nitrogen substituting for oxygen near the interface of amorphous HfO2 on amorphous In2O3, 0.6 angstroms inside the In2O3 (amorphous) from interface 1; HISS (remark: one site in one model; shallow levels aren't counted; includes a wider rearrangement of the stack; a more oxidized form may be more stable); stable defect charge at E_F − E_V = 0, with E_V that of a-In2O3 5 e; most stable charge state when E_F lies at the CBM of a-In2O3 -1 e